DFT results

| Compound | Symmetry | Method | Remark | Formation energy [eV atom⁻¹] |
|---|---|---|---|---|
| ZrTiB4 | P6/mmm | HSE06 | doubtful: it includes the strain energy of another functional's geometry | -1.12 |